Calculated properties

ωB97X-D3(BJ) run on oxidative addition Cu(acac)(g) + SiH2Cl2(g) → CuH(SiHCl2)(acac)(g), acac: acetylacetonate (remark: a species has a lower, rearranged form; a species is a high-lying triplet, not what would really form) finished: Si-H distance (broken bond, in the product) = 2.82 Å, Si-H Mayer bond order (broken bond, in the product) = 0.03, Cu-Si distance (new bond in the product) = 2.54 Å, Cu-Si Mayer bond order (new bond in the product) = 0.41, Cu-H distance (new bond in the product) = 1.53 Å, Cu-H Mayer bond order (new bond in the product) = 0.85
B3LYP-D4/C-PCM run on second intermediate in the aqueous oxidation of the Si-H bond of SiH(NH2)2-H (a cluster model of hydrogen-rich nitride or polysilazane) by H2O2, 3 further explicit waters, etchant at 1 mol/L, multistep oxidation; at this point: adduct finished: Si-H distance (bond to the leaving group) = 1.483 Å, Si-O distance (new bond) = 1.764 Å, angle between the new bond and the bond to the leaving group = 90 degrees
B3LYP-D4/C-PCM run on second transition state in the aqueous cleavage of the Si-H bond of Si(SiH3)(SnH3)(OH)-H (a cluster model of SiGeSn) by HF2⁻, 3 further explicit waters, etchant at 1 mol/L, associative path; at this point: Si-H breaks and H transfer finished: Si-H distance (bond to the leaving group) = 1.814 Å, magnitude of the imaginary frequency = 248 cm-1
B3LYP-D4/C-PCM run on third transition state in the aqueous oxidation of the Si-H bond of SiH2(OH)-H by peracetic acid, 3 further explicit waters, etchant at 1 mol/L, multistep oxidation; at this point: H-O forms, Si-H breaks, O-O breaks and 3 H transfers finished: Si-H distance (bond to the leaving group) = 1.588 Å, magnitude of the imaginary frequency = 620 cm-1
ωB97X-D3(BJ) run on gas-phase protolysis SiH(N(CH3)2)(NH2)2 + NH3 → Si(N(CH3)2)(NH2)3 + H2 finished: Si-H distance (reacting bond in the first reactant) = 1.49 Å, Si-H Mayer bond order (reacting bond in the first reactant) = 0.94, Hirshfeld charge on the Si in the first reactant = 0.42 e, H-N distance (reacting bond in the second reactant) = 1.01 Å, H-N Mayer bond order (reacting bond in the second reactant) = 1.00
B3LYP-D4/C-PCM run on transition state in the aqueous cleavage of the Si-H bond of SiH(GeH3)2-H (a cluster model of SiGe) by acid hydrolysis with H3O⁺, 3 further explicit waters, etchant at 1 mol/L, direct path with no adduct; at this point: Si-O forms, Si-H breaks and 3 H transfers finished: Si-H distance (bond to the leaving group) = 1.726 Å, magnitude of the imaginary frequency = 691 cm-1, Si-O distance (forming bond) = 2.018 Å, angle between the forming bond and the bond to the leaving group = 172 degrees
B3LYP-D4/C-PCM run on first intermediate in the aqueous cleavage of the Si-H bond of SiH(GeH3)2-H (a cluster model of SiGe) by water (helped by NH3), 3 further explicit waters, etchant at 1 mol/L, associative path; at this point: adduct finished: Si-H distance (bond to the leaving group) = 1.485 Å, Si-O distance (new bond) = 1.829 Å, angle between the new bond and the bond to the leaving group = 91 degrees